## amorphous Hf51Nb38Al11 oxide
r2SCAN with HSE06's shift results
remark: a learned potential made the glass
calculated Tauc gap: 4.33 eV
refractive index at 633 nm: 2.122